Calculated properties

Mg$_2$CdSe$_2$Te (Cmc2$_1$, no. 36), [100] axis strained uniaxially by -3%
functional: r2SCAN+D3(BJ)
calculated smallest direct gap: 2.343 eV

InSiS$_3$ (P$\bar{3}$1m, no. 162), under biaxial strain of -0.5% in the (0001) plane
functional: DD-r2SCANH
calculated smallest direct gap: 3.427 eV

Al$_5$P$_2$As$_3$ (I$\bar{4}$m2, no. 119), under biaxial strain of -1% in the (110) plane
functional: LDA
calculated smallest direct gap: 1.405 eV

HgGa$_2$S$_2$Se$_2$ (C2, no. 5), pressurized to 3 GPa
functional: PBEsol+D3(BJ)
calculated smallest direct gap: 1.292 eV

SrCaTi2O6 (Pmc21)
functional: HSE06
calculated smallest direct gap: 3.949 eV

Mg$_2$Cd$_2$HgSe$_5$ (Imm2, no. 44)
functional: LDA+U
calculated smallest direct gap: 0.764 eV

Hf$_2$N$_2$Se (P6$_3$/mmc, no. 194)
functional: LDA
calculated smallest direct gap: 1.734 eV

PbCl4 (C2/c), at 3 GPa
functional: GW (G0W0@HSE06)
calculated smallest direct gap: 3.638 eV